{"compound": "the aqueous cleavage of the Si-Ge bond of Si(OH)3-Ge(SiH3)3 (a cluster model of SiGe) by HF2⁻", "system": "3 further explicit waters, etchant at 1 mol/L, associative path", "method": "ωB97M-V/SMD//B3LYP-D4", "remark": "this method missed its lab check", "electronic energy of the reactant complex relative to the separated reactants [kJ/mol]": -59.2, "electronic energy of the first transition state relative to the separated reactants (Si-F forms and H transfer) [kJ/mol]": -22.0, "electronic energy of the first intermediate relative to the separated reactants (adduct) [kJ/mol]": -50.0, "electronic energy of the second transition state relative to the separated reactants (Si-Ge breaks) [kJ/mol]": -45.4, "electronic energy of the second intermediate relative to the separated reactants (with the bond broken and a new group on the center) [kJ/mol]": -83.3, "electronic energy of the third transition state relative to the separated reactants (H transfer) [kJ/mol]": -43.9}
{"compound": "the aqueous cleavage of the Si-Si bond of SiF3-Si(OH)3 (a cluster model of silicon) by HF", "system": "3 further explicit waters, etchant at 1 mol/L, associative path", "method": "ωB97M-V/SMD//B3LYP-D4", "remark": "this method missed its lab check", "electronic energy of the reactant complex relative to the separated reactants [kJ/mol]": -40.1, "electronic energy of the first transition state relative to the separated reactants (Si-F forms, Si-O forms and H transfer) [kJ/mol]": -13.4, "electronic energy of the first intermediate relative to the separated reactants (adduct) [kJ/mol]": -42.9, "electronic energy of the second transition state relative to the separated reactants (Si-Si breaks and H transfer) [kJ/mol]": 8.7, "electronic energy of the second intermediate relative to the separated reactants (with the bond broken and a new group on the center) [kJ/mol]": -8.5, "electronic energy of the third transition state relative to the separated reactants (H transfer) [kJ/mol]": 2.2}
{"compound": "oxidation of the Ge–H bond in the SiGe cluster model GeH(SiH3)2–H by HO2⁻ in water", "system": "oxidation in a single elementary step, 1 molar etchant, 3 more waters included explicitly", "method": "ωB97M-V/SMD//B3LYP-D4", "remark": "this method missed its lab check", "electronic energy of the reactant complex relative to the separated reactants [kJ/mol]": -24.1, "electronic energy of the product complex relative to the separated reactants [kJ/mol]": -384.4}
{"compound": "aqueous cleavage of the Si-O bond of Si(C(CH3)3)(CH3)2-OSiH3 (a cluster model of a silylated oxide or low-k film) by water", "system": "direct mechanism in pure water, no adduct, 3 extra explicit H2O", "method": "ωB97M-V/SMD//B3LYP-D4", "remark": "this method missed its lab check", "electronic energy of the reactant complex relative to the separated reactants [kJ/mol]": -28.1, "electronic energy of the transition state relative to the separated reactants (Si-O forms, Si-O breaks and 4 H transfers) [kJ/mol]": 107.7, "electronic energy of the product complex relative to the separated reactants [kJ/mol]": -17.3}
{"compound": "aqueous-phase scission of the tantalum–oxygen bond in TaO(OH)2-OTaO(OH)2 (a molecular model for Ta2O5) by HF", "system": "explicit solvation by 3 further H2O, 1 mol dm⁻³ etchant, mechanism in which the metal first coordinates the new ligand", "method": "ωB97M-V/SMD//B3LYP-D4", "remark": "this method missed its lab check; includes the metal's uptake of water; the metal may hold too few waters; forms with a further bridge, which can be much lower, were left out", "electronic energy of the reactant complex relative to the separated reactants [kJ/mol]": -128.3, "electronic energy of the first transition state relative to the separated reactants (Ta-F forms) [kJ/mol]": -125.9, "electronic energy of the second transition state relative to the separated reactants (H transfer) [kJ/mol]": -118.9, "electronic energy of the third transition state relative to the separated reactants (Ta-O breaks and H transfer) [kJ/mol]": -137.0}
{"compound": "HF-mediated Si–N bond cleavage in the SiF3-NHSiH3 cluster model of SiN_x in water", "system": "associative path, 1 extra explicit water, 1 M etchant", "method": "ωB97M-V/SMD//B3LYP-D4", "remark": "this method missed its lab check", "electronic energy of the reactant complex relative to the separated reactants [kJ/mol]": -14.8, "electronic energy of the first transition state relative to the separated reactants (Si-F forms and H transfer) [kJ/mol]": -16.1, "electronic energy of the first intermediate relative to the separated reactants (adduct) [kJ/mol]": -27.2, "electronic energy of the second transition state relative to the separated reactants (H transfer) [kJ/mol]": -12.8, "electronic energy of the second intermediate relative to the separated reactants (adduct) [kJ/mol]": -81.2, "electronic energy of the third transition state relative to the separated reactants (Si-O forms) [kJ/mol]": -73.9}
{"compound": "the aqueous cleavage of the Al-N bond of AlCl2(H2O)-NH2 (a cluster model of AlN) by HBr", "system": "3 further explicit waters, etchant at 1 mol/L, its parts already together, a path on which the metal first binds the new group", "method": "ωB97M-V/SMD//B3LYP-D4", "remark": "this method missed its lab check; includes the metal's uptake of water; the metal may hold too few waters", "electronic energy of the reactant complex relative to the separated reactants [kJ/mol]": -107.1, "electronic energy of the first transition state relative to the separated reactants (Al-Br forms) [kJ/mol]": -68.3, "electronic energy of the intermediate relative to the separated reactants (with the bond whole and a new group other than water on the metal) [kJ/mol]": -74.6, "electronic energy of the second transition state relative to the separated reactants (Al-N breaks and H transfer) [kJ/mol]": -4.5, "electronic energy of the product complex relative to the separated reactants [kJ/mol]": -62.9}
{"compound": "the aqueous cleavage of the Sn-O bond of Sn(OH)3-OSn(OH)3 (a cluster model of SnO2) by H3PO4", "system": "2 further explicit waters, etchant at 1 mol/L, a path on which the metal first binds the new group", "method": "ωB97M-V/SMD//B3LYP-D4", "remark": "this method missed its lab check; includes the metal's uptake of water; the metal may hold too few waters; forms with a further bridge, which can be much lower, were left out", "electronic energy of the reactant complex relative to the separated reactants [kJ/mol]": -140.4, "electronic energy of the first transition state relative to the separated reactants (Sn-O forms and H transfer) [kJ/mol]": -122.8, "electronic energy of the first intermediate relative to the separated reactants (with the bond whole and a new group other than water on the metal) [kJ/mol]": -171.2, "electronic energy of the second intermediate relative to the separated reactants (with the bond whole and a new group other than water on the metal) [kJ/mol]": -196.1, "electronic energy of the product complex relative to the separated reactants [kJ/mol]": -146.5}